{"compound": "PuMgRhIn3", "space_group": "Pmma", "method": "r²SCAN", "cell volume per atom [Å3/atom]": 22}
{"compound": "Zn3BeTe4", "space_group": "P-43m", "method": "HSE06", "calculated minimum direct band gap [eV]": 2.81, "calculated band gap including spin-orbit coupling [eV]": 2.47}
{"compound": "Ca4Ge2O", "space_group": "P21/m", "method": "r²SCAN", "cell volume per atom [Å3/atom]": 25}
{"compound": "zinc-blende InP", "space_group": "F-43m", "system": "interstitial Co", "method": "the study of a defect (r²SCAN, against HSE06's band edges)", "ΔEf of the defect at midgap under optimal growth conditions for its formation [eV]": 1.85, "formation energy of the interstitial with the Fermi level at midgap, referenced to the pure element [eV]": 1.55}
{"compound": "HgSnSe", "space_group": "Cmme", "method": "r²SCAN+rVV10", "E_f [eV/atom]": -0.3}
{"compound": "AgZn2AlTe4", "space_group": "I-42m", "system": "neutral Ag vacancy, Ag-rich", "method": "r²SCAN", "formation enthalpy [eV]": 0.8}
{"compound": "Al4As2O9", "space_group": "Pbam", "method": "G0W0 with spin-orbit coupling", "calculated band gap [eV]": 6.5}
{"compound": "Ag2GaAlS4", "space_group": "I-4", "method": "r²SCAN", "ρ [g/cc]": 4.28, "energy above the convex hull of competing phases [meV atom⁻¹]": 1, "atomisation energy per atom [eV/atom]": 3.76}
{"compound": "Co6Ge2Si", "space_group": "Amm2", "system": "dilute Sn solute", "method": "r²SCAN", "solution energy of Sn [eV]": 0.91, "enthalpy of solution of Sn at saturation [eV]": 0.91, "Sn impurity relaxation volume Ω_rel [Å³]": 7.4}
{"compound": "La3NbO4Br6", "space_group": "P63/m", "method": "r²SCAN+rVV10", "net spin moment [μB per atom]": 0.0}
{"compound": "RbCuO", "space_group": "I4/mmm", "method": "HSE06", "calculated band gap [eV]": 2.8}
{"compound": "Li17RhTa18O36", "space_group": "P-3m1", "method": "r²SCAN", "remark": "the magnetic order is undecided", "maximum on-site magnetic moment [Bohr magnetons]": 1.48, "magnetisation μ0M [T]": 0.03, "E(lowest non-FM order) − E(FM) [meV per magnetic atom]": -1}
{"compound": "MnSb2Se4", "space_group": "R-3m", "system": "scheme: MBD-FI, parts: layers", "method": "HSE06 without dispersion (on r²SCAN+rVV10's structures)", "HSE06 exfoliation energy without dispersion correction [meV Å⁻²]": -1.0}
{"compound": "Ca7Au3", "space_group": "Pbca", "system": "(010) slab", "method": "r²SCAN", "surface formation energy [J m-2]": 0.6}
{"compound": "NbPd4Pt4", "space_group": "I4/mmm", "system": "F_i center", "method": "MS2", "interstitial fluorine binding energy [eV]": -1.89, "relaxation volume Ω_rel of an interstitial fluorine atom [Å³]": 15.0, "change in total magnetic moment of the cell on adding one F atom [Bohr magnetons]": 0.00}
{"compound": "Cu2Ga2Se3S", "space_group": "C2", "method": "HSE06", "lowest formation energy of an AB + BA antisite defect pair [eV]": 1.15}
{"compound": "SrInAlTe4", "space_group": "P4/nbm", "method": "r²SCAN", "ρ [g/cc]": 4.90, "energy above the convex hull of competing phases [meV atom⁻¹]": -5, "atomisation energy per atom [eV/atom]": 3.38}
{"compound": "NbRe", "space_group": "Cmmm", "system": "dilute Sr solute", "method": "r²SCAN", "solution energy of Sr [eV]": 4.84, "enthalpy of solution of Sr at saturation [eV]": 4.84, "Sr impurity relaxation volume Ω_rel [Å³]": 6.8}
{"compound": "AlB15Se16", "space_group": "Cm", "method": "r²SCAN+D4", "cell volume per atom [Å3/atom]": 17}
{"compound": "CaCd4O5", "space_group": "P-6m2", "method": "r²SCAN+rVV10", "ρ [g/cc]": 6.17, "energy above the convex hull of competing phases [meV atom⁻¹]": 90, "atomisation energy per atom [eV/atom]": 3.79}
{"compound": "monoclinic BiCrO3", "method": "r²SCAN+rVV10", "elongation of the equilibrium crystal shape": 1.04, "flatness of the minimum-surface-energy crystal shape": 1.01, "percentage of total facet area from the dominant form in the equilibrium morphology [%]": 43, "average surface energy of the equilibrium crystal shape [J m-2]": 1.321, "formation energy of a 5 nm nanoparticle [eV/atom]": -1.782, "sphericity of the Wulff shape": 0.91}
{"compound": "LiPbI3", "space_group": "R-3", "method": "r²SCAN", "cell volume per atom [Å3/atom]": 38}
{"compound": "AgBiCl4", "space_group": "C2/c", "method": "r²SCAN", "modulus of elasticity in shear [GPa]": 4, "elastic modulus (E) [GPa]": 9}
{"compound": "MnFe64Si63", "space_group": "Pm-3m", "method": "r²SCAN", "maximum on-site magnetic moment [Bohr magnetons]": 3.33, "magnetisation μ0M [T]": 0.03}